Formula; Symmetry; System; Method; Remark; Ionization potential (IP) [eV]
(001) CuIrS2 surface; C2/m; 12.2 Å film; DFT-HSE06; -; 5.50
Lu2CAt2; P-3m1; nanosheet, 1 layer; HSE06+D3; -; 4.70
SrVZnF6; P312; (11-20) surface, 8.1 Å film; vdW-DF-cx; -; 3.08
RbTlAu2I4; I222; (001) surface, 4.3 Å film; DFT-HSE06; -; 6.54
(010) CaO3 surface; Aea2; 9.1 Å film; optB88-vdW; -; 4.71
(001) Ba2CuP2O8 surface; C2/m; 19.8 Å film; DFT-r2SCAN; not the ground state; 5.45
Tl2ZrBr6; R-3; sheet, 3 layers; DFT-HSE06; -; 7.34
(100) InAl2As3 surface; Pmn21; 6.2 Å film; DFT-HSE06; -; 5.70
CdZnO2; Pna21; (100) surface, 14.7 Å film; DFT-HSE06; -; 6.27
In2Sb4Se4Te5; Cm; sheet, 2 layers; r2SCAN+D3(BJ)-ATM; -; 5.29
KSnF3 (potassium trifluorostannate(II)); R-3; (10-11) facet, 5.3 Å film; DFT-r2SCAN; -; 5.39
RbBiF6 (rubidium hexafluorobismuthate); R-3; (11-20) facet, 3.9 Å film; DFT-PBEsol; -; 9.58
KBiS2 (potassium bismuth sulfide); P-3m1; (10-10) facet, 10.5 Å film; optB86b-vdW; -; 5.05
(100) HgGeSe surface; Pmn21; 7.8 Å film; HISS; -; 4.86
ScInSe2; R3m; (11-20) surface, 5.7 Å film; MVS; -; 5.05
(100) LaTiAlGe2 surface; I-4m2; 4.1 Å film; DFT-HSE06; doubtful: this k-mesh is coarse for a metal; 4.44